CrCo3Ga8 [P4/mmm, tetragonal] / r2SCAN (remark: the magnetic order is undecided) / largest atom-resolved magnetic moment 2.76 μB / magnetization 0.25 T / spin polarization ratio at the Fermi energy (absolute value) 3 % / energy of the lowest non-ferromagnetic order relative to the ferromagnetic state 0.3 meV per magnetic atom
La2Co2S5 [P21/c] / r²SCAN+rVV10 (remark: the magnetic order is undecided) / largest atom-resolved magnetic moment 2.15 μB / magnetization 0.00 T / spin polarization ratio at the Fermi energy (absolute value) 0.00 % / energy of the lowest non-ferromagnetic order relative to the ferromagnetic state -93 meV per magnetic atom
Ru3O4 [C2221, orthorhombic] / r2SCAN / largest atom-resolved magnetic moment 0.77 μB / magnetization 0.00 T / spin polarization ratio at the Fermi energy (absolute value) 0.00 %
Nb4Fe4BeAl15 [P-4m2, tetragonal] / r2SCAN / largest atom-resolved magnetic moment 2.65 μB / magnetization 0.00 T / spin polarization ratio at the Fermi energy (absolute value) 0.00 % / energy of the lowest non-ferromagnetic order relative to the ferromagnetic state -62 meV per magnetic atom
CuGa3O6 [R-3] / r2SCAN / largest atom-resolved magnetic moment 0.90 μB / magnetization 0.00 T / energy of the lowest non-ferromagnetic order relative to the ferromagnetic state -102 meV per magnetic atom
InCrBr7 [P-1, triclinic] / r²SCAN+U+rVV10 (remark: the magnetic order is undecided) / largest atom-resolved magnetic moment 2.95 μB / magnetization 0.13 T / energy of the lowest non-ferromagnetic order relative to the ferromagnetic state 0.0 meV per magnetic atom
Ag2InSbO6 [C2/c, monoclinic] / r²SCAN+rVV10 (remark: the magnetic order is undecided) / largest atom-resolved magnetic moment 0.20 μB / magnetization 0.00 T / spin polarization ratio at the Fermi energy (absolute value) 91 %
Mn6W2O9 [P-31m, trigonal] / r²SCAN+U / largest atom-resolved magnetic moment 4.18 μB / magnetization 0.00 T / energy of the lowest non-ferromagnetic order relative to the ferromagnetic state -127 meV per magnetic atom
CrAgGe2 [Amm2] / r2SCAN / largest atom-resolved magnetic moment 3.36 μB / magnetization 0.01 T / spin polarization ratio at the Fermi energy (absolute value) 5 %
BiMnO4 [I41/amd, tetragonal] / r2SCAN / largest atom-resolved magnetic moment 1.43 μB / magnetization 0.00 T / energy of the lowest non-ferromagnetic order relative to the ferromagnetic state -7 meV per magnetic atom
KSrRhNbO6 [Fddd, orthorhombic] / PBEsol / largest atom-resolved magnetic moment 0.54 μB / magnetization 0.11 T / spin polarization ratio at the Fermi energy (absolute value) 75 % / energy of the lowest non-ferromagnetic order relative to the ferromagnetic state 6 meV per magnetic atom
CuSc3O6 [P-1, triclinic] / r2SCAN / largest atom-resolved magnetic moment 0.08 μB / magnetization 0.00 T / energy of the lowest non-ferromagnetic order relative to the ferromagnetic state 2 meV per magnetic atom